First-principles data

LAK on r2SCAN geometries run on amorphous Ga-Zn-O with Ga:Zn = 1:5, Zn atom (bonded to 4 O; 3.53 Å from the defect) at an O vacancy (charge 0; the missing O was bonded to 2 Ga and 1 Zn; nearest metals Ga at 1.6 Å, Ga at 1.8 Å, Zn at 2.5 Å, Zn at 3.0 Å and Zn at 3.4 Å) (remark: such values missed their lab check; a learned potential made the glass) finished: ⁶⁷Zn quadrupolar coupling constant C_Q = -12.0 MHz